Calculated properties

a bilayer of H-MoSeTe (Se-Mo-Te from the bottom) on H-MoSeTe (Te-Mo-Se from the bottom) in AbA BcB stacking (stacking notation starts at the bottom, capitals mark anions) was studied in rev-vdW-DF2 with spin-orbit coupling (remark: not checked against measurements), where its energy spacing between the highest and second-highest valence bands at K equals 78 meV and its atom-averaged electrostatic potential of the upper layer minus that of the lower layer equals -73.6 mV. a bilayer of MoSSe (S-Mo-Se from the bottom) on MoSSe (Se-Mo-S from the bottom) in AbA BcB stacking (at +4% biaxial strain, sites lettered from the bottom, anions in capitals) was studied in HSE06 on r2SCAN+rVV10 geometries (remark: not checked against measurements), where its energy spacing between the highest and second-highest valence bands at K equals 73 meV and its atom-averaged electrostatic potential of the upper layer minus that of the lower layer equals -69.3 mV.